compound & space group & case & theory & surface formation energy [J/m²] \\
\hline
Li$_4$W$_2$Mn$_3$H$_{18}$(100) slab & Imm2, #44 & nonmagnetic calculation & r²SCAN & 0.65 \\